Computed values

ωB97M-V//ωB97X-D3(BJ) gives the electron-induced ion-pair dissociation of gaseous PtBr(CO)2 into CO⁺ and PtBr(CO)⁻ (remark: not checked against measurements; unsure, as CCSD(T) disagrees) a thermodynamic energy threshold E_thr at 0 K of 11.71 eV. ωB97M(2)//PBE0-D3(BJ) gives the gas-phase reaction GeMe3(nBu) → GeHMe3 + C4H8 (C4H8: 1-butene) (remark: not checked against measurements) a ΔrH(298 K) of 110.0 kJ mol⁻¹. DD-r²SCAN + one-dimensional multiphonon theory with HSE06 coupling predicts that Re on Zr's site in monoclinic ZrO2 in P21/c (net spin 2 μB at charge -1 and 1 μB at charge -2, in a metastable form at charge -2) (remark: one charge is never the lowest (negative U); a lower electronic state was found; the carrier changes its orbital on the way; such values missed their lab check badly, and real capture can be far faster) has a direct multiphonon electron capture cross-section at 300 K, charge state -1 of 2.7e-16 cm². optB88-vdW//rev-vdW-DF2 gives isomerization of the cyclic adsorbate cyclo[C(CH2CH3)(O)CCCHCH]* to ring-opened CH3CH2C(C)(O)CHCHC* on Rh(211) (remark: not checked against measurements) a ΔE_rxn (species adsorbed separately) of -0.57 eV. LAK on r²SCAN geometries gives an O atom (bonded to 1 In and 2 Ga; 3.07 Å from the defect) at an O vacancy holding two H (charge 0; as two H on metals; the missing O was bonded to 2 Ga and 1 Zn; nearest metals Ga at 1.7 Å, Ga at 1.9 Å, Zn at 2.0 Å, Zn at 3.8 Å and In at 3.9 Å) in amorphous-phase InGaZnO4 (remark: such values missed their lab check; a learned potential made the glass) a ¹⁷O quadrupolar coupling constant C_Q of 5.41 MHz. r²SCAN-D4//ωB97X-D3(BJ) gives the gas-phase dissociative ionization e⁻ + PCl2(SMe) → PCl2⁺ + SMe + 2 e⁻ (remark: not checked against measurements) a thermodynamic energy threshold E_thr at 0 K of 11.23 eV. r²SCAN with HSE06 band edges predicts that a tungsten interstitial defect in bixbyite Y2O3 (at the chemical-potential limit giving the lowest formation energy, Δμ(W) = 0 eV (elemental reference)) (remark: a lower state may be missing; not checked against measurements) has a formation energy in the +2 charge state with the Fermi level at the valence band maximum of -0.98 eV, a formation energy in the +1 charge state with the Fermi level at the valence band maximum of 2.38 eV and a formation energy in the 0 charge state with the Fermi level at the valence band maximum of 6.62 eV. rev-vdW-DF2 predicts that an ordered monolayer of the aminosilane C16H34F3NSi (O-H* + R-SiMe2(NMe2) → O-SiMe2R* + HNMe2, R = 12,12,12-trifluorododecyl) on α-quartz SiO2(0001) with 9.7 geminal silanols per nm² (3.25 molecules per nm², 2 per cell) (remark: this kind of calculation missed its lab check; such changes were mostly too negative) has a coating-induced work function change Δφ from the vacuum level shift under flat-band conditions of 0.26 eV. r²SCAN+rVV10 predicts that the reaction Cl* + H* → HCl(g) (recombinative desorption) at the two atoms of one dimer (Si-Cl and Si-H) on H-passivated Si(001)-2×1, except at the reaction site, with a single subsurface C atom just below that site (surface supercell of 2.36 nm²) has a zero-point energy correction to the reaction energy to the separated products of -0.08 eV. PBEsol gives an ordered alloy with Ge substituting for 1 of 16 Si atoms in Si in Fd-3m, no. 227 (cell formula Si15Ge, SG F-43m, charge 0) an average lattice constant a (per host unit cell) of 5.448 Å. ωB97X-D3(BJ) gives the gas-phase ligand exchange AlH(CH3)2 + AlI3 → Al(CH3)2I + AlHI2 a r(Al–I) for the bond formed in the first product of 2.47 Å, a MBO of the newly formed Al–I bond in product 1 of 1.13, a first product's Hirshfeld charge on aluminum of 0.53 e, a length of the newly formed Al–H bond in the second product of 1.57 Å, a Mayer bond order between the newly bonded Al and H atoms in the second product of 0.96 and a Hirshfeld atomic charge of Al in the second reaction product of 0.41 e. scalar-relativistic r²SCAN gives a neutral O atom interacting with a neutral Si atom in vacuum (lowest-energy electronic state found) an E(HOMO) at a distance of 0.35 Å of -5.48 eV, an E(HOMO) at a distance of 0.4 Å of -5.07 eV, an E(HOMO) at a distance of 0.45 Å of -4.75 eV, an E(HOMO) at a distance of 0.5 Å of -4.48 eV, an E(HOMO) at a distance of 0.6 Å of -4.05 eV and an E(HOMO) at a distance of 0.7 Å of -3.74 eV.